Simulation summary

bare Pt(111), surface Pt atom (bonded to 9 Pt, and to Mo of the adsorbate; level with the adsorbate-free surface's top heavy atom) beside the adsorbed product of the step MoO2Cl2 → MoO2Cl* + Cl*, coverage 0.94 per nm²
functional: PBEsol ΔSCF on r²SCAN+rVV10 geometries
remark: its lab check passed, but had no case like this; the program warned about the relaxation's electronic state; the product may have lower forms
Pt 4f7/2 core-electron binding energy (CEBE) from E$_F$ on a scale anchored to one measured line: 70.70 eV
Pt 4f7/2 binding energy shift relative to the substrate peak: -0.36 eV